Calculations on the asymmetric 47° (1 -1 0)/(-1 -5 2) boundary in a θ-CuAl2 bicrystal with DFT (r2SCAN) yield an excess volume per area of -0.02 Å.
With r2SCAN on HSE06 geometries, we obtain for the (Pt_Si–S_Si) defect complex in diamond cubic silicon (space group Fd-3m, no. 227) (charge -1, spin 1/2, about Cs symmetry, nucleus: Si with 4 Si at 2.36 to 2.37 Å, 3.83 Å from the atom with the most spin, mean of 2 alike) (remark: this charge is never the stable one) a net spin on the atom (in its Voronoi cell) of 0.043 electrons.
With ωB97M-V/C-PCM//B3LYP-D4, we obtain for the aqueous cleavage of the Si-N bond of Si(OSiH3)(NH2)2-NHSiH3 (a cluster model of silicon oxynitride) by OH⁻ with N(CH3)4⁺ (3 further explicit waters, etchant at 1 mol/L, its parts already together, an alternative to the lowest path found, associative path) (remark: this method missed its lab check; ωB97M-V's Si-N barriers are far below those from measured etch rates) a Gibbs energy barrier at 25 °C (largest rise from the reactants or any minimum reached first) of 62.5 kJ/mol.
Calculations on a Ga atom (bonded to 4 O; 3.12 Å from the defect) at an O vacancy (charge 0; the missing O was bonded to 3 Ga; nearest metals Ga at 1.4 Å, Ga at 1.6 Å, Ga at 2.3 Å, Ga at 3.1 Å and Ga at 3.6 Å) in glassy Ga2O3 with DFT (r2SCAN) (remark: such values missed their lab check; a learned potential made the glass) yield a quadrupole coupling C_Q of ⁷¹Ga of -14.2 MHz and a field-gradient asymmetry η of 0.82.
With HSE06 on r2SCAN+rVV10 geometries, we obtain for a parallel bilayer of MgBr2 in AbC BcA stacking (sites lettered from the bottom, anions in capitals) (remark: not checked against measurements) a valence band maximum relative to the vacuum above (at Γ) of -8.159 eV, a share of the valence band maximum on layer 1 from the bottom of 50 %, a share of the valence band maximum on layer 2 from the bottom of 50 %, a conduction band minimum relative to the vacuum above (at Γ) of -2.243 eV, a share of the conduction band minimum on layer 1 from the bottom of 50 % and a share of the conduction band minimum on layer 2 from the bottom of 50 %.
Calculations on an O atom (neighbours Zn at 2.00 Å (which has 4 O), Zn at 2.08 Å (6 O), In at 2.11 Å (5 O), In at 2.16 Å (5 O); 2.46 Å from the defect) at an O vacancy (charge +2; the missing O was bonded to 2 In and 1 Zn; nearest metals In at 2.3 Å, Zn at 2.6 Å, Zn at 2.8 Å, In at 2.9 Å and Zn at 3.2 Å) in amorphous InGaZnO_x (In/Ga/Zn molar ratio 2/1/2) with HSE06 ΔSCF on r2SCAN geometries (remark: not checked against measurements; a learned potential made the glass; without the cell's charged background, about 0.2 eV higher per unit of positive charge) yield a core-level O 1s binding-energy shift (relative to its element's mean in the defect-free film) of 0.23 eV.
Calculations on SiHCl3 on Co/Si-terminated CoSi(100) with preadsorbed Cp (1.9 nm⁻²) (surface cell area 1.56 nm²) with r2SCAN+rVV10//rev-vdW-DF2 (remark: the same calculation in rev-vdW-DF2 missed its lab check on clean surfaces; the slab's lower magnetic state isn't used) yield an adsorption energy (negative if bound) of -0.77 eV.
With PBEsol ΔSCF on r2SCAN+rVV10 geometries, we obtain for a C atom (bonded to 3 H and C; one of 4 alike) of intact adsorbed Zr(NEtMe)4 on bare NiSi(010), in the setting Pnma, whose b is the shortest axis (coverage 0.44 per nm²) (remark: its lab check passed, but had no case like this; the thin slab distorts; the surface is metastable, as it has a lower form; partly dissociated, with a bond stretched by over 18%) a core-level C 1s binding energy (from the Fermi level, calibrated to one measured line) of 284.59 eV.
With hybrid DFT (HSE06), we obtain for Y on Ge's site in alpha-quartz GeO2 (space group P3121) (charge 0, spin 1/2, about C1 symmetry, nucleus: Y with 6 O at 2.04 to 3.05 Å, part of the defect, 2.48 Å from the atom with the most spin) (remark: a lower, rearranged state exists) a net spin on the atom (in its Voronoi cell) of -0.007 electrons, a net s spin on the atom (in its PAW sphere) of -0.001 electrons, a net p spin on the atom (in its PAW sphere) of -0.003 electrons and a net d spin on the atom (in its PAW sphere) of -0.008 electrons.
With PBEsol (partly with r2SCAN force constants) + T-matrix and Boltzmann transport, we obtain for a vanadium dopant on an In site in wurtzite indium nitride (space group P6_3mc, no. 186) (q = +2, defect density 1×10²⁰ cm⁻³, without phonon-carrier scattering, orientational average) (remark: the same calculation in r2SCAN missed its lab check on dopants that give free carriers; the defect's scattering is probably a little low; the change in the bonds probably reaches beyond the atoms calculated; from a small supercell, whose images affect the defect strongly; the host's gap nearly or wholly closes in this functional) a lattice thermal conductivity at 300 K (with only the defect's force-constant change) of 61.1 W/(m K).
Calculations on Sn-doped InSb (F-43m, 2.3×10²⁰ cm⁻³, 1.56% of In sites substituted) (neutral dopants in a periodic supercell, undoped r2SCAN+rVV10 lattice parameters) with DFT (r2SCAN) (remark: the same calculation in HSE06 missed its lab check) yield a change from spin-orbit coupling in the optical effective mass (undoped host with as many electrons in rigid bands) of 0.0 %.
With DFT (r2SCAN), we obtain for interstitial H next to interstitial N in wurtzite GaN (space group P63mc) (net spin 0 μB at charge +2 and 1 μB at charge +1) (remark: a lower electronic state was found; the pair isn't bound at some charges; one charge would lose its carrier to a band; such values missed their lab check) a relaxation energy (charge +2, from the geometry of charge +1) of 0.48 eV, a Huang Rhys factor (charge +2, from the geometry of charge +1) of 13, an effective phonon energy (charge +2, along the +2/+1 configuration coordinate) of 30 meV, a relaxation energy (charge +1, from the geometry of charge +2) of 0.76 eV, a Huang Rhys factor (charge +1, from the geometry of charge +2) of 17 and an effective phonon energy (charge +1, along the +2/+1 configuration coordinate) of 39 meV.
With HSE06 on r2SCAN geometries, we obtain for an O atom (bonded to 3 Ga; 3.56 Å from the defect) at an O vacancy holding one H (charge -1; as H on metal; the missing O was bonded to 1 In and 2 Ga; nearest metals Ga at 1.8 Å, In at 2.1 Å, Ga at 2.4 Å, In at 3.0 Å and Ga at 3.6 Å) in amorphous InGaO_x (In/Ga = 1/2) (remark: such values missed their lab check; a learned potential made the glass; it may ionize in a larger cell; metals trap two of the electrons, and in HSE06 such forms are almost never as stable as charge +1) a quadrupole coupling C_Q of ¹⁷O of 5.94 MHz.
With DFT (r2SCAN), we obtain for an In atom (bonded to 6 O; 3.59 Å from the defect) at an O vacancy with one H 3.2 Å away (charge -1; as H on metal; the missing O was bonded to 3 In and 1 Ga; the metals nearest to the vacant site are Zn at 1.4 Å, In at 1.8 Å, In at 2.3 Å, Ga at 3.0 Å and Ga at 3.5 Å) in amorphous InGaZnO4 of low density (5.53 g/cm³) (remark: such values missed their lab check, which had only other elements; a learned potential made the glass; metals trap two of the electrons, and in HSE06 such forms are almost never as stable as charge +1; includes a lasting rearrangement of the glass) a quadrupole coupling C_Q of ¹¹⁵In of -123 MHz and a field-gradient asymmetry η of 0.26.
With r2SCAN+rVV10, we obtain for Rh(111)-supported In6 cluster (without surface reaction) (remark: this method missed its lab check; a larger cell may hold a lower, longer shape; the program warned about an electronic state; the slab's magnetism may be an artefact) an energy of the heaped or upright form less the flat-lying form of 1.22 eV.
Calculations on a single Au adatom on bare ZrN(100) with r2SCAN+rVV10 (remark: this method missed its lab check on metal adatoms; the program warned about an electronic state) yield an adsorption energy from the free atom (negative if bound) of -3.528 eV.
With LAK with a full core hole on r2SCAN geometries, we obtain for an O atom (neighbours In at 2.13 Å (which has 5 O), In at 2.22 Å (5 O), In at 2.25 Å (5 O), In at 2.31 Å (6 O); 2.76 Å from the defect) at an O vacancy (charge +2; the missing O was bonded to 3 In; nearest metals In at 2.2 Å, In at 2.2 Å, In at 2.8 Å, In at 3.3 Å and In at 3.6 Å) in amorphous InZnO_x (In/Zn = 2/1) (remark: such values missed their lab check; a learned potential made the glass; includes a lasting rearrangement of the glass) a shift of the onset of the O K-edge absorption (relative to the same atom without the defect) of -0.49 eV and a shift of the centroid of the O K-edge absorption (relative to the same atom without the defect) of 0.03 eV.
With DFT (r2SCAN), we obtain for the (C_As–v_B) defect complex in c-boron arsenide (lowest-energy configuration for each charge state) (remark: not checked against measurements) a relaxation volume (charge -2, Fermi level at the valence band top) of -12.6 Å³, a relaxation volume (charge -2, Fermi level at the conduction band bottom) of -10.3 Å³, a slope of the formation energy with tensile biaxial strain in the (001) plane (charge -2, Fermi level at the valence band top, minimum over orientations) of 146 meV/%, a slope of the formation energy with tensile biaxial strain in the (001) plane (charge -2, Fermi level at the valence band top, maximum over orientations) of 219 meV/%, a slope of the formation energy with tensile strain under uniaxial stress along [110] (charge -2, Fermi level at the valence band top, minimum over orientations) of 34 meV/% and a slope of the formation energy with tensile strain under uniaxial stress along [110] (charge -2, Fermi level at the valence band top, maximum over orientations) of 181 meV/%.
With DD-PBE0 on HSE06 geometries, we obtain for the (In_Hf–N_O) defect complex in monoclinic hafnia (space group P2_1/c, no. 14) (charge +3, spin 1/2, on the O site with 3 Hf at a mean 2.08 Å, about C1 symmetry, nucleus: Hf with 7 O at 2.03 to 2.31 Å, 3.1 Å from the atom with the most spin) a net spin on the atom (in its Voronoi cell) of 0.009 electrons.
With binary-encounter-Bethe (BEB) theory on G0W0 levels//ωB97X-D3(BJ), we obtain for gaseous WF5(NH2) (name: amidopentafluorotungsten) (remark: not checked against measurements) a total electron-impact ionization cross section at 100 eV of 12.4 Å², a total electron-impact ionization cross section at 200 eV of 11.3 Å², a total electron-impact ionization cross section at 500 eV of 7.39 Å² and a total electron-impact ionization cross section at 1000 eV of 4.69 Å².
With transition-state theory on r2SCAN+rVV10, we obtain for the reaction C5H5* → C5H4* + H* (ligand's decomposition on a metal; following CpH → C5H5* + H) on bare Ta(110) (1.23 nm² cell) a log10 of the rate constant of crossing the barrier in s⁻¹ (100 °C) of 5.0, a log10 of the rate constant of crossing the barrier in s⁻¹ (200 °C) of 6.8, a log10 of the rate constant of crossing the barrier in s⁻¹ (300 °C) of 8.0 and a log10 of the rate constant of crossing the barrier in s⁻¹ (400 °C) of 8.8.
Calculations on N trapped at a vacancy of Hf in HfB2 (space group P6/mmm) (N next to 2 B, including the vacancy's formation, N taken from N2 gas, removed Hf referred to the pure element) with DFT (r2SCAN) (remark: not checked against measurements) yield a solution energy (without zero-point energy) of 7.34 eV and a solution energy (with zero-point energy) of 7.37 eV.
With DFT (r2SCAN), we obtain for Ge (Fd-3m) with Ti on 0.781% of the Ge sites (3.4×10²⁰ cm⁻³) (periodic array of neutral dopants, at the undoped r2SCAN lattice, no spin-orbit coupling, conduction band edge taken at L) (remark: the same calculation in HSE06 missed its lab check; other states lie between the host-like edges; the band edge that is followed isn't the host's outermost in this method) a computed change in the band gap on doping (between the host-like band edges) of 0.110 eV.
Calculations on the reaction As-As + HF → As-F + H-As of one molecule with one As-As bond in As2Se3 with an amorphous structure (d(As–As) = 2.52 Å for a single typical bond, attacked As: 2 Se, 1 As, leaving As: 2 Se, 1 As, at 93/106° to the bond) with r2SCAN on r2SCAN+rVV10 geometries (remark: the same calculation in r2SCAN+rVV10 missed its lab check on reaction energies; a learned potential made the glass) yield a reaction energy (from the free gas and the empty glass, negative if favourable) of 0.70 eV.
Calculations on the reactant complex of the gas-phase abstraction Rh(EtCp)(CO)2 + CH3 → Rh(cyclo[C(CHCH3)CHCHCHCH])(CO)2 + CH4 (multiplicity = 2) with ωB97X-D3(BJ) yield a C-H distance (bond that the reaction breaks) of 1.10 Å, a C-H Mayer bond order (bond that the reaction breaks) of 0.93, a C-H distance (bond that the reaction forms) of 2.89 Å and a C-H Mayer bond order (bond that the reaction forms) of 0.00.
Calculations on the (F_O–Si_Hf) defect complex in tetragonal HfSiO4 (hafnium silicate) (space group I4_1/amd, no. 141) (q = 0, S = 1/2, approximately C1 symmetry) with hybrid DFT (HSE06) yield a net spin on all the F atoms of 0.04 electrons, a net spin on all the Hf atoms of 0.01 electrons, a net spin on all the O atoms of 0.31 electrons and a net spin on all the Si atoms of 0.64 electrons.
Calculations on the first intermediate in the aqueous cleavage of the Si-N bond of SiCl(OH)2-NHSiH3 (a cluster model of nitride with leftover Cl) by HO2⁻ (keeping its O-O bond) (3 further explicit waters, etchant at 1 mol/L, associative path; at this point: adduct) with ωB97M-V/SMD//B3LYP-D4 yield a Si-N Wiberg bond order (bond to the leaving group) of 0.79, an intrinsic atomic orbital charge on the central Si of 1.76 e and an intrinsic atomic orbital charge on the leaving N of -1.18 e.
Calculations on a wurtzite Zn0.67Mg0.33O(0001) capacitor with Zr(0001) electrodes under short-circuit boundary conditions (monodomain ordered-alloy slab of 8 cation planes, minority cations forming zigzag chains, hcp Zr strained to be commensurate with the slab) with PBEsol on r2SCAN+rVV10 geometries (remark: the same calculation in r2SCAN+rVV10 missed its lab check; an interface reacted; carriers spilled into the film in r2SCAN+rVV10, so barriers and fields reflect a pinned band edge, not the interface; includes any change in the interface's bonding) yield a change in the electron barrier on polarization switching (pointing away from the electrode minus toward it) of -0.70 eV.
With r2SCAN+rVV10//rev-vdW-DF2, we obtain for the reaction CH3OH* → CH3* + OH* on Ru(0001) precovered with 2.9 tmm per nm² (1.02 nm² cell, tmm: trimethylenemethane) (remark: not checked against measurements) a reaction energy (each species adsorbed separately) of -0.85 eV.
Calculations on the intermediate in the aqueous cleavage of the Y-O bond of Y(OH)2(H2O)-OSi(OH)3 (a cluster model of a silicate of Y) by HF (3 further explicit waters, etchant at 1 mol/L, a path on which the metal first binds the new group; at this point: with the bond whole and a new group other than water on the metal) with B3LYP-D4/C-PCM yield a Y-O distance (bond to the leaving group) of 2.182 Å, a Y-F distance (new bond) of 2.119 Å and an angle between the new bond and the bond to the leaving group of 103 degrees.
Calculations on the band of the Ru-O stretch of O bonded to C and Ru (mixed with the skeletal bend at Ru bonded to four O; one mode per cell) at the reacting site after the step O-Ru(C5H5)* + HCOOH → O-Ru(O2CH)* + CpH (earlier: RuCp2 binds at O-H and loses Cp as CpH) on SiO2(101) (α-cristobalite, 4.9 single silanols/nm²) (cell area 1.6 nm²) with r2SCAN+rVV10 (remark: the product may have lower forms; less sure, as it couples to atoms that were held) yield a share of the named motion in the band of 52 %.
With r2SCAN+rVV10, we obtain for germanium and titanium co-doped Hf0.5Zr0.5O2, antipolar orthorhombic phase (Pbca), at 6.25% and 6.25% of cation sites, respectively (zero stress, one Hf14Zr14Ge2Ti2O64 special quasirandom structure (SQS)) an effective coordination number of Ge of 5.7, a mean bond length of Ge of 1.947 Å, an effective coordination number of Hf of 6.8, a mean bond length of Hf of 2.130 Å, an effective coordination number of Zr of 6.8 and a mean bond length of Zr of 2.143 Å.